DFT results

HSE06 on r²SCAN geometries predicts that an O atom (bonded to 1 In and 2 Zn; 3.16 Å from the defect) at interstitial H (charge -1; as a hydroxyl; nearest metals Zn at 2.5 Å, In at 2.6 Å, In at 2.6 Å, Ga at 2.7 Å and Zn at 2.9 Å) in amorphous indium gallium zinc oxide with an atomic ratio of In:Ga:Zn = 5:1:6 (remark: such values missed their lab check; a learned potential made the glass; it may ionize in a larger cell; metals trap two of the electrons, and in HSE06 such forms are almost never as stable as charge +1) has a C_Q(¹⁷O) of 5.52 MHz.

transition-state theory on rev-vdW-DF2//r²SCAN+rVV10 predicts that the reaction O-H* + HfCl4 → O-HfCl3* + HCl at a full inhibitor layer of methanesulfonic acid (bound by MeSO3H + OH* → CH3SO3* + H2O; 3.4 per nm²), less one molecule per cell, on amorphous SiO2 surface bearing 4.1 OH groups per nm² (A = 1.45 nm², P = 10 Pa) (remark: not checked against measurements; one patch of a glass that a learned potential made; the slab has a lower form; with estimated vibrations) has a log₁₀ of the net reaction rate per surface site (s⁻¹) at 150 °C, side reactions ignored of 0.7, a log₁₀ of the net reaction rate per surface site (s⁻¹) at 250 °C, side reactions ignored of 0.4 and a log₁₀ of the net reaction rate per surface site (s⁻¹) at 350 °C, side reactions ignored of 0.2.